DFT results

## Mn2GaS4 [Fd-3m, cubic]
r2SCAN results
nearest neighbours (Ga–S): 2.31 Å
nearest neighbours (Mn–S): 2.50 Å

## Ba2TiSe4 [P21/m, monoclinic]
r²SCAN+rVV10 results
nearest neighbours (Ti–Se): 2.36 Å
nearest neighbours (Ba–Se): 3.26 Å

## NaTl2TiBr6 [P-1, triclinic]
r²SCAN+U+rVV10 results
nearest neighbours (Ti–Br): 2.56 Å
nearest neighbours (Na–Br): 2.83 Å
nearest neighbours (Tl–Br): 3.32 Å

## Rb2MnVF6 [Fm-3m]
r²SCAN+U results
nearest neighbours (V–F): 2.10 Å
nearest neighbours (Mn–F): 2.12 Å
nearest neighbours (Rb–F): 2.98 Å

## MgVFe4 [F-43m, cubic]
r2SCAN results
nearest neighbours (Fe–Fe): 2.41 Å
nearest neighbours (Mg–Fe): 2.84 Å
nearest neighbours (V–Fe): 2.84 Å

## Sr3BiSe4 [I4/mmm, tetragonal]
r²SCAN+rVV10 results
nearest neighbours (Bi–Se): 3.02 Å
nearest neighbours (Sr–Se): 3.07 Å

## Cr4SnGeC2 [P-6m2]
r2SCAN results
nearest neighbours (Cr–C): 2.04 Å
nearest neighbours (Cr–Ge): 2.65 Å
nearest neighbours (Cr–Sn): 2.89 Å

## CaAuP [Pnma]
r2SCAN results
nearest neighbours (Au–P): 2.35 Å
nearest neighbours (Ca–P): 2.83 Å